Computed values

a Si vacancy near the interface of SiO2 on Si(001) (model 2), 2.7 Å into the Si from interface 1; TASK (remark: one site in one model; includes a wider rearrangement of the stack; the same calculation in HSE06 missed its lab check); ε(0/-1) − E_VBM, Si 0.45 eV